| Compound | Symmetry | Functional | Result |
|---|---|---|---|
| C24H20Cl2CuN4O4 | P-1 | r2SCAN+rVV10 | nearest-neighbour H–O distance 0.98 Å; nearest-neighbour H–C distance 1.08 Å; nearest-neighbour N–O distance 1.32 Å; nearest-neighbour N–C distance 1.33 Å; NN C–C separation 1.35 Å; nearest-neighbour Cu–O distance 1.92 Å |
| MgRuSn | No. 129 | r²SCAN | nearest-neighbour Ru–Sn distance 2.67 Å; nearest-neighbour Mg–Ru distance 2.79 Å |
| CoRhF<sub>6</sub> | No. 2 | r2SCAN+U | nearest-neighbour Rh–F distance 1.91 Å; nearest-neighbour Co–F distance 1.97 Å |
| Mn2Ru5 | C2/c | r²SCAN | NN Ru–Ru separation 2.61 Å; nearest-neighbour Mn–Ru distance 2.62 Å |
| Cu8Au4In | Pmm2 | r²SCAN | NN Cu–Cu separation 2.58 Å; nearest-neighbour Cu–Au distance 2.61 Å; nearest-neighbour Cu–In distance 2.61 Å |
| GdTmH2Cl4 | P-6m2 | r2SCAN+rVV10 | nearest-neighbour Gd–H distance 2.14 Å; nearest-neighbour Tm–H distance 2.14 Å; nearest-neighbour Tm–Cl distance 2.74 Å; nearest-neighbour Gd–Cl distance 2.79 Å |
| SrPtGa | No. 194 | r²SCAN | nearest-neighbour Pt–Ga distance 2.50 Å; nearest-neighbour Sr–Pt distance 3.35 Å |
| KNa3H4 | I4/mmm | r²SCAN | nearest-neighbour Na–H distance 2.30 Å; nearest-neighbour K–H distance 2.55 Å |
| CsCl-type AgF | - | r²SCAN | nearest-neighbour Ag–F distance 2.58 Å |
| Sr2GaSn2 | C2/m | r²SCAN | nearest-neighbour Ga–Sn distance 2.81 Å; nearest-neighbour Sr–Sn distance 3.26 Å; nearest-neighbour Sr–Ga distance 3.35 Å |
| Ba<sub>2</sub>Ni<sub>5</sub>Ge<sub>3</sub> | No. 72 | r²SCAN | nearest-neighbour Ni–Ge distance 2.30 Å; nearest-neighbour Ba–Ni distance 3.23 Å |
| AcPuN3 | C2/m | r²SCAN | nearest-neighbour Pu–N distance 1.91 Å; nearest-neighbour Ac–N distance 2.69 Å |
| Ti4AgN2 (titanium silver nitride) | Cmcm | r²SCAN | nearest-neighbour Ti–N distance 2.05 Å; nearest-neighbour Ti–Ag distance 2.63 Å |
| LaY3Ru | Cm | r²SCAN | nearest-neighbour La–Ru distance 2.77 Å; nearest-neighbour Y–Ru distance 2.79 Å; nearest-neighbour La–Y distance 3.49 Å |
| BaPdV<sub>2</sub>O<sub>8</sub> | No. 147 | r²SCAN | nearest-neighbour V–O distance 1.65 Å; nearest-neighbour Pd–O distance 1.97 Å; nearest-neighbour Ba–O distance 2.94 Å |
| Cs<sub>5</sub>AuO<sub>2</sub>(CO<sub>3</sub>) | No. 25 | r2SCAN+rVV10 | nearest-neighbour C–O distance 1.30 Å; nearest-neighbour Au–O distance 2.00 Å; nearest-neighbour Cs–O distance 2.86 Å |